Simulation summary

With r2SCAN+D3(BJ), we obtain for a freestanding sheet of AlSe (space group C2/m) (4-layer stack) a harmonic mean of the directional hole effective masses of 0.781 m_0.

Calculations on β-O7Si2Y2 with PBEsol yield a harmonic mean of the directional hole effective masses of 2.500 m_0.

With PBEsol, we obtain for ordered Hf0.5Zr0.5WN2O2 (space group Cm) (remark: doubtful: the differences between the cells may be largely numerical noise or rounding) a harmonic mean of the directional hole effective masses of 1.736 m_0.

Calculations on BiSbS3 (space group Cm) with rev-vdW-DF2 yield a harmonic mean of the directional hole effective masses of 1.775 m_0.